First-principles data

Crystal	Case	Functional	Remark	Total cross section for ionization by electron impact at 12 eV [Å²]	Total cross section for ionization by electron impact at 15 eV [Å²]	Total cross section for ionization by electron impact at 20 eV [Å²]	Total cross section for ionization by electron impact at 30 eV [Å²]	Total cross section for ionization by electron impact at 50 eV [Å²]	Total cross section for ionization by electron impact at 70 eV [Å²]
gaseous GeMe3F	name: fluorotrimethylgermane	binary-encounter-Bethe (BEB) theory on Hartree-Fock orbitals with an ωB97M-V threshold	not checked against measurements	0.332	1.06	3.76	7.96	11.6	12.5
gaseous GaBr2I	name: dibromoiodogallium	binary-encounter-Bethe (BEB) theory on Hartree-Fock orbitals with an ωB97M-V threshold	not checked against measurements	0.674	3.31	7.34	11.9	14.8	15.0
gaseous CrO2	name: chromium dioxide	binary-encounter-Bethe (BEB) theory on Hartree-Fock orbitals with an ωB97M-V threshold	not checked against measurements; its ionization threshold is unsure; Hartree-Fock's electronic state may differ from DFT's	0.0579	0.296	1.25	2.86	4.48	5.12
gaseous RhH2F	name: fluorodihydridorhodium	binary-encounter-Bethe (BEB) theory on Hartree-Fock orbitals with an ωB97M-V threshold	not checked against measurements; Hartree-Fock's electronic state may differ from DFT's; a species has a lower, rearranged form	0.149	0.677	2.17	4.36	6.27	6.88